Calculated properties

cesium perbromate [I41/amd, No. 141]
functional: HSE06
theoretical Eg^dir: 5.61 eV

MnGaSbO5 [Pbam], (100) surface
functional: r2SCAN+U
surface energy per unit area: 0.62 J m-2

NaIn2Ga [P4/mmm, No. 123], (210) face
functional: r2SCAN+rVV10
work function: 3.44 eV

Rb3YF6 [P21/c, No. 14]
functional: r2SCAN0
ΔHf: -3.63 eV per atom

CeAg2Si2 [I4/mmm]
functional: r²SCAN
remark: the magnetic order is undecided
highest magnetic moment on any atom: 0.92 μB
saturation magnetisation μ_0M_s: 0.00 T
absolute spin polarisation at the Fermi level: 0.00 %
measured: ordered moment = 0.93 μB (for Ce)

LuMoO4 [P-1], temperature: 300
functional: Boltzmann equation in r2SCAN
average κL (r2SCAN, 300 K): 7.76 W m-1 K-1
r2SCAN BTE phonon thermal conductivity κph in the direction of poorest heat conduction at 300 K: 5.57 W m-1 K-1
lattice thermal conductivity anisotropy ratio κ_max/κ_min at 300 K (BTE, r2SCAN): 1.76
mean relative phonon linewidth at 300 K (BTE, r2SCAN): 1.60 %
Wigner coherence term as a fraction of the total lattice thermal conductivity at 300 K (r2SCAN, Boltzmann transport): 3.18 %

LaMoO3 [Pnma, No. 62]
functional: Boltzmann equation in r2SCAN+U
κC/(κP + κC) at T = 300 K (r2SCAN+U phonon BTE): 7.15 %
mean fractional linewidth ⟨Γ/ω⟩ at T = 300 K from the r2SCAN+U phonon Boltzmann equation: 2.20 %

Heusler Co2HfGa
functional: r²SCAN
chroma √(a*² + b*²): 4
L* value: 73
a* (redness/greenness): 2
b* (yellowness/blueness): -3
lowest principal plasma energy: 1.24 eV
Ep,mid/Ep,max of the three principal plasma energies: 1

rock-salt barium polonide
functional: HSE06
a-axis lattice thermal conductivity at 300 K (BTE, HSE06): 4.96 W m-1 K-1
κph,b (300 K, HSE06 BTE): 4.96 W m-1 K-1
phonon thermal conductivity along c at 300 K from Boltzmann transport calculations with the HSE06 hybrid functional: 4.96 W m-1 K-1
thermal-conductivity-weighted median phonon mean free path at 300 K from HSE06 BTE calculations: 28.4 nm
average isotopically pure lattice thermal conductivity at 300 K (BTE, HSE06): 4.97 W m-1 K-1
4ph share of the total scattering rate of heat-carrying phonons at 300 K (HSE06 phonon BTE): 19.3 %

CdP2 [I4122]
functional: derived from AMSET without the carriers' screening of phonons (r2SCAN's bands fitted to HSE06's, with spin-orbit coupling), and from the phonons' Boltzmann equation (r2SCAN+rVV10)
figure of merit zT at 600 K and optimal hole doping, with κl scaled from its 300 K value: 0.411

Ag2MgSiSe4 [I-4], temperature: 600, bands: hse06, carriers: electrons, doping: 19
functional: derived from AMSET without the carriers' screening of phonons (r2SCAN's bands fitted to HSE06's, with spin-orbit coupling), and from the phonons' Boltzmann equation (r2SCAN)
dimensionless figure of merit at 600 K, optimised over electron concentration, with the phonon thermal conductivity scaled from 300 K: 0.591

dysprosium fluorosulfide [P4/nmm, No. 129]
functional: r2SCAN+rVV10
volume: 15.9 Å³ per atom

CuIn2AsS2 [Cm, No. 8]
functional: r2SCAN+rVV10
net spin moment: 0.00 μB per atom

CaAg2SnS4 [I-42m, No. 121]
functional: r2SCAN+rVV10
volumetric mass density: 4.15 g/cc
E_compound − E_competing phases: 80 meV per atom
atomization energy per atom: 3.83 eV per atom

scheelite-type potassium pertechnetate
functional: HSE06
theoretical Eg^dir: 5.03 eV
theoretical band gap with SOC: 5.02 eV
volumetric mass density: 3.14 g/cc
E_compound − E_competing phases: -153 meV per atom

MgZn3Se4 [I-42m]
functional: HSE06
a-axis lattice thermal conductivity at 300 K (BTE, HSE06): 12.92 W m-1 K-1
κph,b (300 K, HSE06 BTE): 12.92 W m-1 K-1
phonon thermal conductivity along c at 300 K from Boltzmann transport calculations with the HSE06 hybrid functional: 12.95 W m-1 K-1
thermal-conductivity-weighted median phonon mean free path at 300 K from HSE06 BTE calculations: 145.7 nm
average isotopically pure lattice thermal conductivity at 300 K (BTE, HSE06): 13.51 W m-1 K-1
4ph share of the total scattering rate of heat-carrying phonons at 300 K (HSE06 phonon BTE): 14.0 %